Calculated properties

Formula & Space group & Case & Functional & Remark & Result \\
\hline
clean Rh(100) surface after uptake of 20.9 H atoms/nm² & - & 1.15 nm² slab cell & rev-vdW-DF2//r2SCAN+rVV10 & r2SCAN+rVV10 missed its lab check on level shifts; r2SCAN+rVV10's magnetism here may be an artefact & work function 5.53 eV; work function shift with respect to the unmodified surface 0.15 eV \\
cubic Al2Pt & Fm-3m, No. 225 & free-standing 0.47 nm diameter [100] nanowire, 6-atom Al4Pt2 repeat unit & RPBE on rescaled r2SCAN geometries & this method missed its lab check on elements' work functions & work function 4.21 eV \\
tetragonal TiAl3 & I4/mmm, No. 139 & free-standing 2.28 nm thick (112) film, D0_22 structure, 10 atomic layers thick & RPBE on rescaled r2SCAN geometries & this method missed its lab check on elements' work functions & work function 4.03 eV \\
Al3Hf & I4/mmm & free-standing 2.35 nm thick (112) film, D022 structure, 10 atomic layers & DFT (r2SCAN) & this method missed its lab check on elements' work functions & work function 4.05 eV \\
C/Ir(100) adlayer system with atomic C & - & slab cell with a surface area of 1.19 nm² & rev-vdW-DF2 & the surface itself rearranges; lies above a mixture of thinner and denser layers in rev-vdW-DF2; may be far too high, as forms that rebuild the surface were set aside & surface work function at 13.4 adsorbates/nm² 5.36 eV; average Bader charge per adsorbate at a coverage of 13.4 nm⁻² -0.53 e \\
Al-terminated NiAl(100) with an adlayer of Al(CH3) & - & slab cell with a surface area of 1.0 nm² & rev-vdW-DF2 & - & surface work function at 9.0 adsorbates/nm² 4.34 eV; average Bader charge per adsorbate at a coverage of 9.0 nm⁻² 0.02 e; surface work function at 10.0 adsorbates/nm² 4.25 eV; average Bader charge per adsorbate at a coverage of 10.0 nm⁻² -0.01 e \\
atomic C adlayer on Al-terminated Ni2Al3(10-11) & - & slab cell with a surface area of 1.21 nm² & rev-vdW-DF2 & the surface itself rearranges; at best metastable in rev-vdW-DF2; lies above a mixture of thinner and denser layers in rev-vdW-DF2 & surface work function at 10.8 adsorbates/nm² 4.46 eV; average Bader charge per adsorbate at a coverage of 10.8 nm⁻² -2.51 e \\
initially bare ZrN(100), after adsorbing 14.3 Cl per nm² & - & 0.84 nm² cell & rev-vdW-DF2//r2SCAN+rVV10 & a rebuilt layer, which a real surface needn't reach; its electronic state is in doubt; the slab may be too thin; this coverage is unstable against its neighbours, or a lower structure was missed & work function 5.29 eV; work function shift with respect to the unmodified surface 2.56 eV \\
η2-CuAl(001) (Al/Cu-terminated, axes b < c < a) with an adlayer of O atoms & - & slab cell with a surface area of 1.23 nm² & rev-vdW-DF2 & the surface itself rearranges; at best metastable in rev-vdW-DF2; may be far too high, as forms that rebuild the surface were set aside & surface work function at 10.6 adsorbates/nm² 4.87 eV; average Bader charge per adsorbate at a coverage of 10.6 nm⁻² -1.60 e \\
initially bare Mo(211), after adsorbing 12.4 Br per nm² & - & 0.97 nm² cell & RPBE//r2SCAN+rVV10 & a rebuilt layer, which a real surface needn't reach; r2SCAN+rVV10 missed its lab check on level shifts; r2SCAN+rVV10's magnetism here may be an artefact & work function 5.54 eV; work function shift with respect to the unmodified surface 1.60 eV \\
(010) surface of NiSi (indexed in Pnma with b as the shortest axis), initially clean, following adsorption of 0.9 sulfur atoms per nm² & - & 1.13 nm² slab cell & rev-vdW-DF2//r2SCAN+rVV10 & a rebuilt layer, which a real surface needn't reach; the starting surface has a lower form & work function 5.02 eV; work function shift with respect to the unmodified surface 0.15 eV \\
clean Ta(110) surface after uptake of 4.3 O atoms/nm² & - & 0.92 nm² slab cell & rev-vdW-DF2//r2SCAN+rVV10 & r2SCAN+rVV10 missed its lab check on level shifts & work function 4.51 eV; work function shift with respect to the unmodified surface -0.43 eV \\